Within r²SCAN, hafnium-doped, cation-deficient Al$_{0.75}$Sc$_{0.25}$N, hexagonal BN-like polymorph with planarity enforced, 6.25% dopant and 2.08% compensating vacancies on cation sites (Al$_{32}$Sc$_{12}$Hf$_{3}$N$_{48}$ SQS supercell, one configuration, coherent with wurtzite (0001) at +2% biaxial strain) (remark: the same calculation in HSE06 missed its lab check) is found to have a calculated energy band gap (counting any defect levels) of 2.00 eV.

Within HSE06, polar orthorhombic (Pca21) HfO2 with Ba on 6.25% of the cation sites and Nb on 12.5% of the cation sites (stress-free, one quasi-random Hf26Nb4Ba2O64 cell) (remark: not checked against measurements) is found to have a calculated energy band gap (counting any defect levels) of 4.00 eV.

polar orthorhombic (Pca21) HfO2 with Ti on 6.25% of the cation sites ((001) film at +1% biaxial strain, one quasi-random Hf30Ti2O64 cell, uniform polarization reversal with the polar and spacer layers swapping roles) was studied in HSE06 on r2SCAN+rVV10 geometries, where its calculated energy band gap (at the transition state) equals 4.54 eV.

Within HSE06 on r2SCAN+rVV10 geometries, Sc,V-codoped polar orthorhombic ZrO$_{2}$ (Pca2₁) with 6.25% Sc and 6.25% V on the cation sites (zero external stress, random alloy modelled by one Zr$_{28}$Sc$_{2}$V$_{2}$O$_{64}$ SQS) (remark: not checked against measurements) is found to have a calculated energy band gap (counting any defect levels) of 3.38 eV.

Within HSE06 on r2SCAN+rVV10 geometries, rock salt Al0.67Sc0.33N with Si on 8.33% of the cation sites and C on 8.33% of the anion sites (stress-free, one quasi-random Al28Sc16Si4C4N44 cell) (remark: this method missed its lab check) is found to have a calculated energy band gap (counting any defect levels) of 2.20 eV.

a bilayer of GaSe-type GaInS2 (S-Ga-In-S from the bottom) on PtSe2 in AbC BccB stacking (sites lettered from the bottom, anions in capitals, strained to a common lattice) was studied in LDA (remark: not checked against measurements), where its calculated energy band gap equals 1.24 eV.

Within PBEsol, monoclinic (P21/c) HfO2 with Nd on 6.25% of the cation sites and compensating vacancies on 1.56% of the O sites (clamped to the polar phase's (001) plane at 0% biaxial strain, in its own lowest orientation, one quasi-random Hf30Nd2O63 cell) (remark: not checked against measurements; 4f levels left out) is found to have a calculated energy band gap (counting any defect levels) of 3.57 eV.

Within LDA, germanium-doped, cation-deficient ZnO, hexagonal BN-like polymorph with planarity enforced, 4.17% dopant and 4.17% compensating vacancies on cation sites (zero external stress, random alloy modelled by one Zn$_{44}$Ge$_{2}$O$_{48}$ SQS) (remark: the same calculation in HSE06 missed its lab check) is found to have a calculated energy band gap (counting any defect levels) of 0.87 eV.

Within LDA, polar orthorhombic (Pca21) HfO2 with uncompensated vacancies on 1.56% of the O sites (clamped to the polar phase's (001) plane at 0% biaxial strain, in its own lowest orientation, Hf32O63 cell) (remark: not checked against measurements) is found to have a calculated energy band gap (counting any defect levels) of 1.67 eV.

Within DD-PBE0 on r2SCAN+rVV10 geometries, rutile-type TiO$_{2}$ with 1 Nd and 1 Ta substituted on the Ti sublattice per 16-formula-unit cell (energetically most favorable arrangement found, stress-free monoclinic cell (Cm)) (remark: not checked against measurements; the rutile cell is partly reconstructed; the rutile cell can't hold a distortion that may lower it; 4f levels left out) is found to have a calculated energy band gap of 3.11 eV.

Hf$_{0.5}$Zr$_{0.5}$O$_{2}$ (polar orthorhombic, No. 29) doped with Sc on 3.12% of cation sites and H on 1.56% of anion sites (zero stress, single Zr$_{16}$Hf$_{15}$ScO$_{63}$H SQS, homogeneous polarization switching via the tetragonal phase) was studied in HSE06 on r2SCAN+rVV10 geometries, where its calculated energy band gap (at the transition state) equals 5.70 eV.

tetragonal (P42/nmc) Hf0.5Zr0.5O2 with Ho on 18.8% of the cation sites and compensating vacancies on 4.69% of the O sites (stress-free, one quasi-random Hf13Zr13Ho6O61 cell) was studied in HSE06 on r2SCAN+rVV10 geometries (remark: not checked against measurements; the tetragonal cell is distorted, and is tetragonal only on average; nearer to cubic than to tetragonal; 4f levels left out), where its calculated energy band gap (counting any defect levels) equals 5.55 eV.

Within HSE06 on r2SCAN+rVV10 geometries, (C, O)-codoped wurtzite Al$_{0.75}$Sc$_{0.25}$N (4.17% and 4.17% of anion sites, respectively) (fully relaxed, one Al$_{36}$Sc$_{12}$C$_{2}$N$_{44}$O$_{2}$ SQS, uniform switching through the layered hexagonal (P6_3/mmc) structure) is found to have a calculated energy band gap (at the transition state) of 2.79 eV.

perovskite BaTiO3 with 4 K for Ba and 4 Nb for Ti in 8 formula units (one quasi-random cell, stress-free, space group Cc) was studied in PBEsol (remark: not checked against measurements), where its calculated energy band gap equals 1.66 eV.

antipolar Pbca-HfO$_{2}$ with 12.5% of the host cations replaced by scandium and 6.25% by molybdenum (zero external stress, random alloy modelled by one Hf$_{26}$Sc$_{4}$Mo$_{2}$O$_{64}$ SQS) was studied in HSE06 on r2SCAN+rVV10 geometries (remark: not checked against measurements), where its calculated energy band gap (counting any defect levels) equals 2.96 eV.

Within HSE06 on r2SCAN+rVV10 geometries, wurtzite GaN with Li on 8.33% of the cation sites and Ta on 8.33% of the cation sites (stress-free, one quasi-random Ga40Li4Ta4N48 cell, lowest unconstrained path found for polarization reversal in 48 formula units) is found to have a calculated energy band gap (at the transition state) of 2.26 eV.

Cd-doped wurtzite ZnO with Cd on 25% of cation sites ((0001) layer biaxially strained by 0%, one Zn$_{36}$Cd$_{12}$O$_{48}$ quasirandom cell, no configurational averaging) was studied in PBEsol (remark: the same calculation in HSE06 missed its lab check), where its calculated energy band gap (counting any defect levels) equals 0.31 eV.

Within HSE06 on r2SCAN+rVV10 geometries, polar orthorhombic (Pca21) Hf0.25Zr0.75O2 with Mg on 6.25% of the cation sites and compensating vacancies on 3.12% of the O sites (stress-free, one quasi-random Zr23Hf7Mg2O62 cell) (remark: not checked against measurements) is found to have a calculated energy band gap (counting any defect levels) of 5.29 eV.

antipolar orthorhombic (Pbca) Hf0.5Zr0.5O2 with La on 6.25% of the cation sites, compensating vacancies on 1.56% of the O sites and uncompensated vacancies on 3.12% of the O sites (stress-free, one quasi-random Hf15Zr15La2O61 cell) was studied in HSE06 on r2SCAN+rVV10 geometries (remark: not checked against measurements), where its calculated energy band gap (counting any defect levels) equals 1.18 eV.

Within HSE06 on r2SCAN+rVV10 geometries, Hf$_{0.5}$Zr$_{0.5}$O$_{2}$ (polar orthorhombic, No. 29) doped with Y on 12.5% of cation sites and F on 6.25% of anion sites (zero stress, single Hf$_{14}$Zr$_{14}$Y$_{4}$O$_{60}$F$_{4}$ SQS, lowest-energy unconstrained switching path found, 32 f.u. reversed) is found to have a calculated energy band gap (at the transition state) of 5.81 eV.

Within HSE06 on r2SCAN+rVV10 geometries, a HfS$_{2}$-supported PtSSe layer (S-Pt-Se bottom to top) in AbC BcA registry (registry given bottom first, anions in caps, strained to a shared lattice constant a) (remark: not checked against measurements) is found to have a calculated energy band gap of 1.78 eV.

Within HSE06, polar Pca21 ZrO$_{2}$ containing 6.25 Al atoms per 100 cation sites and 1.56 compensating vacancies per 100 O sites (dopants successively filling adjacent cation sheets normal to [001]) (fully relaxed Zr$_{30}$Al$_{2}$O$_{63}$ supercell) (remark: not checked against measurements) is found to have a calculated energy band gap (counting any defect levels) of 5.51 eV.

Within HSE06 on r2SCAN+rVV10 geometries, monoclinic (P21/c) Hf0.75Zr0.25O2 with Sr on 6.25% of the cation sites and compensating vacancies on 3.12% of the O sites (stress-free, one quasi-random Hf23Zr7Sr2O62 cell) (remark: not checked against measurements) is found to have a calculated energy band gap (counting any defect levels) of 5.27 eV.

Within HSE06 on r2SCAN+rVV10 geometries, rock salt Zn0.67Mg0.33O with Se on 8.33% of the anion sites (zero external stress, random alloy modelled by one Zn$_{32}$Mg$_{16}$O$_{44}$Se$_{4}$ SQS) (remark: this method missed its lab check) is found to have a calculated energy band gap (counting any defect levels) of 2.55 eV.

Within HSE06 on r2SCAN+rVV10 geometries, a bilayer of GaSe-type Ga2SeTe (Se-Ga-Ga-Te from the bottom) in AbbA BaaB stacking (sites lettered from the bottom, anions in capitals) (remark: not checked against measurements) is found to have a calculated energy band gap of 1.71 eV.

Within HSE06 on r2SCAN+rVV10 geometries, layered hexagonal (held flat) AlN with C on 4.17% of the anion sites and O on 4.17% of the anion sites (fully relaxed Al$_{48}$C$_{2}$N$_{44}$O$_{2}$ supercell) (remark: this method missed its lab check) is found to have a calculated energy band gap (counting any defect levels) of 4.53 eV.

Within HSE06, the P21/c monoclinic phase of ZrO$_{2}$ with Y dopants on 6.25% of cation sites and W co-dopants on 3.12% (zero external stress, random alloy modelled by one Zr$_{29}$Y$_{2}$WO$_{64}$ SQS) (remark: not checked against measurements) is found to have a calculated energy band gap (counting any defect levels) of 4.03 eV.

orthorhombic (oIII, Pca2_1) HfO$_{2}$ with 3.12% of its oxygen sites left vacant without charge compensation (pseudomorphic to the polar phase's (111) plane biaxially strained by +2%, adopting its own minimum-energy orientation, Hf$_{32}$O$_{62}$ cell) was studied in PBEsol (remark: not checked against measurements), where its calculated energy band gap (counting any defect levels) equals 1.21 eV.

CaO in the rock-salt structure with Be occupying 4 of the 16 Ca sites in the cell (single stress-free SQS cell, P1) was studied in HSE06 on r2SCAN+rVV10 geometries (remark: not checked against measurements), where its calculated energy band gap equals 5.71 eV.

beryllium and germanium co-doped AlN, hexagonal BN-like polymorph with planarity enforced, 12.5% and 12.5% of cation sites respectively (zero external stress, random alloy modelled by one Al$_{36}$Be$_{6}$Ge$_{6}$N$_{48}$ SQS) was studied in HSE06 on r2SCAN+rVV10 geometries (remark: this method missed its lab check), where its calculated energy band gap (counting any defect levels) equals 3.23 eV.

Within r2SCAN+rVV10, Ga/Y co-doped rocksalt AlN with 16.7% Ga and 16.7% Y on the cation sites (zero external stress, random alloy modelled by one Al$_{32}$Ga$_{8}$Y$_{8}$N$_{48}$ SQS) (remark: the same calculation in HSE06 missed its lab check) is found to have a calculated energy band gap (counting any defect levels) of 3.02 eV.

Within HSE06 on r2SCAN+rVV10 geometries, polar orthorhombic (Pca21) HfO$_{2}$ with Ca on 6.25% of the cation sites and compensating vacancies on 3.12% of the O sites ((001)-oriented film at 0% biaxial strain, single Hf$_{30}$Ca$_{2}$O$_{62}$ special quasirandom structure, lowest unconstrained polarization-switching path found for 32 formula units) is found to have a calculated energy band gap (at the transition state) of 5.22 eV.